{"compound": "amorphous InGaZnO4", "system": "In atom (with a share of the trapped electrons; neighbours O at 2.13, 2.19, 2.38 and 2.61 Å; nearest metal Zn at 2.94 Å; 2.87 Å from the defect) at interstitial H (charge -1; as a hydroxyl; nearest metals Ga at 2.4 Å, Ga at 2.6 Å, Zn at 2.9 Å, In at 2.9 Å and Zn at 3.0 Å)", "method": "r²SCAN", "remark": "such values missed their lab check, which had only other elements; a learned potential made the glass; it may ionize in a larger cell; metals trap two of the electrons, and in HSE06 such forms are almost never as stable as charge +1; includes a lasting rearrangement of the glass", "quadrupole coupling C_Q of ¹¹⁵In [MHz]": 205, "field-gradient asymmetry η": 0.62}